First-principles data

rhombohedral Na3 Pu3 Se8 Sn1 (R3̄m) by r²SCAN+rVV10 -> magnetisation μ_0M 0.42 T, Fermi-level spin polarization 84 %
LaPdAuSn2 (I-4m2) by r2SCAN -> average atomic basin volume of lanthanum from Bader analysis 24.5 Å³, average atomic basin volume of palladium from Bader analysis 22.3 Å³, average atomic basin volume of gold from Bader analysis 25.1 Å³, average atomic basin volume of tin from Bader analysis 23.6 Å³
RbCaBrCl2 (P4/mmm) by r²SCAN+rVV10 shifted to the HSE06 gap -> long-wavelength limit of the optical refractive index n_∞ 1.65, ε_∞ 2.73, optical constant n at 589 nm 1.68, long-wavelength refractive-index anisotropy 0.012, birefringence (λ = 589 nm) 0.014, ν_d 41
cubic Ba2 Ir1 O6 Ti1 (Fm3̄m) by r2SCAN -> plasma frequency ω_p 2.18 eV, root mean square (RMS) electron velocity on the Fermi surface 2.78 ×10⁵ m/s, resistivity–mean free path product (ρλ) 30.1 ×10⁻¹⁶ Ω m², transport spin polarisation -100 %